According to ωB97X-D3(BJ), gaseous AlCl2(SH)⁻ (doublet, anion of: dichloro(sulfanyl)aluminium) has a distance from the aluminum centre to a ligand chlorine atom of 2.202 angstrom, an Al–S distance of 2.271 angstrom, an angle between two Al–Cl bonds of 109 °, a smallest angle between Al–Cl and Al–S bonds at the same Al atom of 104 ° and a largest Cl–Al–S bond angle of 109 °.
According to DFT-PBEsol, CoSi2 (113) (unreconstructed fluorite lattice, miscut from (111), terraces capped by a whole Si-Co-Si triple layer, second most favourable edge in PBEsol with chemical potentials halfway between their limits, 5-coordinate Si as the most undercoordinated atom, bulk stoichiometry preserved) (remark: not checked against measurements) has a WF of 4.96 eV.
According to transition-state theory on optB88-vdW//r²SCAN+rVV10, the reaction [C6H5N]H* + HfCl4 → [C6H5N]HfCl3* + HCl at a full inhibitor layer of aniline (bound by aniline + OH* → C6H6N* + H2O; 2.3 per nm²) on hydroxylated ZrO2(-111) in the monoclinic phase, with 4.5 bridging OH/nm² (1.33 nm² periodic slab, gas held at 10 Pa) (remark: not checked against measurements; a higher saddle may lie on the way; from a constrained structure, not a true saddle; the true top may be higher; with estimated vibrations) has a base-10 logarithm of the unimolecular rate constant from the adsorbed state in s⁻¹ at 250 °C of 2.5.
According to RPBE + defect scattering theory, Co on Ir's site in Ir (Fm-3m) (remark: spin-orbit coupling would change it; the functionals differ widely) has a residual resistivity increase per at.% of defects, dilute limit of 1.65 μΩ cm per at.%.
At the one-shot HSE06 on r²SCAN+rVV10 orbitals and geometries level, a free-standing (110) film of 10 cation layers cut from rock salt (Fm-3m) MgO (bare) (remark: not checked against measurements; the k-mesh can miss a band edge) shows a bulk-referenced electron affinity (average of the two surfaces) of -0.01 eV.
According to r²SCAN+rVV10, the reaction SiH2(g) + CH3* → CH2(SiH3)* (insertion in a surface bond) at a surface Si atom on 4H-SiC(0001) with H on all other sites (H adsorbed on a neighbouring Si atom, 0.98 nm² slab cell) has a d(Si–C) at the TS (bond formed) of 2.29 angstrom, a d(Si–H) at the TS (bond formed) of 1.52 angstrom, a R(C-H) in the transition-state geometry, bond broken of 1.58 angstrom and a lower bound on the TS imaginary frequency of 1192 cm⁻¹.
According to transition-state theory on optB88-vdW//r²SCAN+rVV10 (no better than guessing on published processes), the initial uptake of methylsilane with no inhibitor on bare Si(100), with buckled dimers (p(2×2)) versus amorphous HfO2 with 6.7 OH per nm² (precursor at 10 Pa) (remark: r2SCAN+rVV10 missed its lab check on sticking probabilities; first steps on ideal surfaces, not a film's selectivity; one patch of a glass that a learned potential made; this approach missed its lab check on selectivity; uptake on bare Si may be too low) has a log10 uptake rate ratio (bare Si to HfO2) at 400 °C of 3.0 and a log10 uptake rate ratio (bare Si to HfO2) at 500 °C of 2.6.
According to transition-state theory on r²SCAN+rVV10, the reaction O-SiH2I* + H2O + H2O → O-SiH2(OH)* + HI + H2O (co-reactant's ligand exchange; following O-H* + SiH2I2 → O-SiH2I* + HI; the grafted Si is bonded to one O of the surface) on hydroxylated (101) surface of α-cristobalite SiO2, 4.9 OH nm⁻², all single silanols (surface supercell of 1.63 nm²) (remark: this method missed its lab check on barriers; a higher saddle may lie on the way; the products lie above the transition state) has a log₁₀ of the first-order rate constant for crossing the barrier from an intermediate, in s⁻¹, at 100 °C of 5.4, a log₁₀ of the first-order rate constant for crossing the barrier from an intermediate, in s⁻¹, at 200 °C of 7.2, a log₁₀ of the first-order rate constant for crossing the barrier from an intermediate, in s⁻¹, at 300 °C of 8.4 and a log₁₀ of the first-order rate constant for crossing the barrier from an intermediate, in s⁻¹, at 400 °C of 9.3.
According to r²SCAN+rVV10, the etch step (*AsF)(*F)GaF2 → the surface without it + GaF3(g) (GaF3 leaving; once the site has reacted with 3 F2) on clean GaAs(110) surface (cell area 1.35 nm²) (remark: not checked against measurements; the products lie above the transition state; the saddle covers only part of the step) has an activation barrier of 0.31 eV and an overall activation energy with desorption included, taken as the largest climb from any state to a later one of 1.58 eV.
According to r²SCAN+rVV10, polar orthorhombic (Pca21) HfO2 with Sc on 6.25% of the cation sites and Ta on 6.25% of the cation sites (stress-free, one quasi-random Hf28Sc2Ta2O64 cell, uniform polarization reversal through the tetragonal structure) has a V/N_cation at the transition state of 33.07 Å^3 and a computed bandgap (at the transition state) of 4.38 eV.
At the HISS level, nitrogen substituting for oxygen in amorphous InGaZnO4 with a low density of 5.24 g/cm³ (O site, pre-defect bonds 2.02/2.04 Å to Zn and 2.22/2.23 Å to In, E_F = E_C, vs. ½N2 and ½O2) (remark: a learned potential made the glass; not checked against measurements, and a related check on crystals missed; a single hole may be bound too weakly; one site in one model) shows an E_form, charge state 0 of 4.96 eV.
At the DFT-r2SCAN level, a Ga atom (bonded to 5 O; 2.79 Å from the defect) at interstitial H (charge +1; as a hydroxyl; nearest metals In at 2.6 Å, Ga at 2.6 Å, In at 2.7 Å, Ga at 2.8 Å and In at 2.8 Å) in amorphous multicomponent oxide with In, Ga and Zn cations in a mole ratio of 2:1:1 (remark: such values missed their lab check; a learned potential made the glass) shows a ⁷¹Ga QCC (C_Q) of 12.1 MHz and an asymmetry η_Q of the quadrupole coupling tensor of 0.42.
At the optB88-vdW//rev-vdW-DF2 level, the reaction of adsorbed WOCl4 with adsorbed Si to form adsorbed WOCl3 and adsorbed SiCl on the Si-terminated (112) surface of WSi2 in the tetragonal structure (remark: the same calculation in rev-vdW-DF2 missed its lab check; the saddle has no imaginary mode on a rigid slab; the barrier may be far too high, as the path may not begin at the reactant's lowest pose) shows an E_TS − E_IS, with the reactants adsorbed separately as the initial state of 0.56 eV.
At the PBE0-D3(BJ) level, the gas-phase reaction MoO2F2 + NH3 → MoO2F(NH2) + HF (remark: not checked against measurements; the saddle lies below the separated products; the barrier from the reactants' complex may be much higher) shows a one-step activation enthalpy at 298 K relative to the separated reactants of 35.6 kJ mol⁻¹ and a S(TS) − ΣS(separated reactants) at 298 K and 1 bar, one step of -145 J/(mol K).
According to DFT-r2SCAN, Ni-terminated δ-Ni2Si(001) with a flat, clean surface (cut with its top layer 0.64 Å above the next (Si) layer, primitive surface cell) has a Δd_12/d_12 of -31.3 %.
At the a mean-field microkinetic model on optB88-vdW//rev-vdW-DF2 (worse than guessing on published processes) level, the Rh(Me-amd)(CO)2/purge/O3/purge/H2/purge sequence for thermal ALD of Rh on Rh(111) (doses: 10 Pa for 2 s then 100 Pa for 10 s then 100 Pa for 10 s, with 5 s purges, Me-amd: N,N'-dimethylacetamidinate) (remark: this model missed its lab check; depends on steps whose barriers are unknown; the model has no sink for the precursor's carbon, so any that stays limits growth; no sign that the precursor is stable) shows an upper edge of the ALD window within the scanned range of 50 to 400 °C of 275 °C.
According to scalar-relativistic r²SCAN, a pair of neutral S and Ga atoms in vacuum (lowest-energy electronic state found) has a highest occupied one-electron energy level at an internuclear separation of 1.8 Å of -6.59 eV and a highest occupied one-electron energy level at an internuclear separation of 2 Å of -6.51 eV.
At the DFT-r2SCAN level, interstitial N at the coincidence interface of tetragonal MoSi2(110) with N-terminated TiN(111) (most stable site, solute coverage 1 atom per 0.71 nm², 4:9 coincidence cell, 0.1° rotation, TiN strained 0.9% and 0.6%) (remark: an idealized interface, with no sites tried inside the TiN) shows a d_min(N-Si) at the N solute of 1.73 angstrom, a Bader charge on the N solute atom of -2.06 e and a N solute Voronoi volume of 12.3 Å^3.
At the transition-state theory on r²SCAN+rVV10 level, tricarbonyl(trimethylenemethane)ruthenium adsorbed on a full inhibitor layer of 1-hexyne (bound by BuCCH → C6H9* + ½ H2; 6.3 per nm²) on bare (0001) face of ruthenium (1.57 nm² periodic slab, gas held at 10 Pa) (remark: not checked against measurements; with estimated vibrations) shows a log10 of the fractional coverage of physisorbed or chemisorbed intact molecules in equilibrium with the gas at 250 °C, not counting reactions of -10.8.
At the DFT-PBEsol level, Nb adatom on D0_22 Al3Nb(110) (Al-terminated) (ideal surface with the energetically preferred termination) (remark: the same calculation in r2SCAN missed its lab check on pure metals' adatoms; its lowest form is Nb on Al's site plus Al adatom) shows an E_m (∥ [-110]) of 1.14 eV, a sum of formation and migration energies for diffusion along [-110], stoichiometric composition at 300 °C of 3.23 eV, a migration barrier along [-110] relative to the lowest metastable state on the path of 0.56 eV, a diffusion barrier E_m perpendicular to [-110] of 1.51 eV, an effective diffusion barrier across [-110], formation energy plus migration barrier, stoichiometric crystal at 300 °C of 3.60 eV and a migration energy perpendicular to [-110] referenced to the lowest metastable state on the path of 0.93 eV.
According to scalar-relativistic MP2, a pair of neutral Be and Kr atoms in vacuum (lowest electronic state found, relative to the separated-atom limit) (remark: not checked against measurements) has an interaction energy ΔE_int at 0.1 Å of 10008.6 eV, an interaction energy ΔE_int at 0.125 Å of 6931.6 eV, an interaction energy ΔE_int at 0.15 Å of 5010.5 eV, an interaction energy ΔE_int at 0.2 Å of 2873.6 eV, an interaction energy ΔE_int at 0.25 Å of 1825.2 eV and an interaction energy ΔE_int at 0.3 Å of 1254.2 eV.
According to HISS, GaN(0001)/Al0.5Ga0.5N heterostructure with Al0.5Ga0.5N pseudomorphic to GaN (interface 1, GaN with Ga polarity, (0001) plane, adjoining Al0.5Ga0.5N) (remark: the alloy is an ordered stand-in; the same calculation in HSE06 missed its lab check) has a valence band offset (VBM of GaN less that of Al0.5Ga0.5N) of 0.40 eV.
According to CCSD(T)//ωB97X-D3(BJ), N⁺ fragment ion production via e⁻ + HCN → CH + N⁺ + 2e⁻ in the gas phase (parent molecule: hydrogen cyanide) has a thermochemical onset at 0 K of 24.01 eV.
At the DD-PBE0 on r²SCAN geometries level, an extra Sb atom in organosilicate glass (SiCOH) with one methyl group to each Si (charge 0, mean over cells' lowest sites) (remark: not checked against measurements; the glass is a bond-switching model) shows an E_sol (ref. free Sb atom) of -0.11 eV.